WCl$_{5}$ adsorbed on the clean Al(111) surface (coverage 0.91 × 10¹⁴ cm⁻², molecular state) was studied in r2SCAN+rVV10, where its shortest W-Al bond length between adsorbate and surface equals 2.60 Å, its shortest Cl-Al bond length between adsorbate and surface equals 2.28 Å and its largest change in W-Cl bond length on adsorption equals 0.285 Å.